Simulation summary

[OFR2] strontium lanthanum aluminum oxide SrLa2AlO in P4/mmm: average DOS within approximately ±0.2 eV of the Fermi level = 0.448 states/eV per atom
[LDA] Al2In3P4Sb in R3m, fixed In3Ga2P4Sb cell: average DOS within approximately ±0.2 eV of the Fermi level = 0.069 states/eV per atom
[PBEsol+U] LuWO4 in Cmmm: average DOS within approximately ±0.2 eV of the Fermi level = 0.469 states/eV per atom
[AM05] lanthanum gold antimonide La2AuSb in P4/mmm: average DOS within approximately ±0.2 eV of the Fermi level = 1.004 states/eV per atom, average Fermi velocity = 2.903 10⁵ m/s
[r²SCAN+SOC] HfMoSn in I4/mmm: average DOS within approximately ±0.2 eV of the Fermi level = 0.638 states/eV per atom
[LDA] Sc4AsSbBi2 in P2/m: average DOS within approximately ±0.2 eV of the Fermi level = 0.202 states/eV per atom
[r2SCAN] Cu2YGeP in I4mm: average DOS within approximately ±0.2 eV of the Fermi level = 0.426 states/eV per atom, free-carrier plasma energy averaged over all directions = 4.613 eV, bare in-plane plasma frequency ωp,ab = 4.096 eV, unscreened plasma frequency along c = 5.503 eV, direction-averaged ρλ = 12.47 10⁻¹⁶ Ω m², (ρλ)_ab = 17.03 10⁻¹⁶ Ω m²
[BEEF-vdW] HfVCN in P4/nmm: average DOS within approximately ±0.2 eV of the Fermi level = 0.452 states/eV per atom
[optB88-vdW] Al2Y in I4/mmm, on the lattice of Mg2Y: average DOS within approximately ±0.2 eV of the Fermi level = 0.939 states/eV per atom, average Fermi velocity = 5.065 10⁵ m/s
[PBEsol] Re-Ga compound Re5Ga in Cmmm, biaxial ε∥ = +3%, (100) plane: average DOS within approximately ±0.2 eV of the Fermi level = 1.047 states/eV per atom, energy relative to the unstrained structure = 28.22 meV per atom, ⟨σ∥⟩ (tension positive) = 9.422 GPa
[HSEsol] Ga3NPSb in P3m1, at 2 gigapascals: average DOS within approximately ±0.2 eV of the Fermi level = 0.077 states/eV per atom
[HSE06] molybdenum nitride Mo3N in P6_322: average DOS within approximately ±0.2 eV of the Fermi level = 0.533 states/eV per atom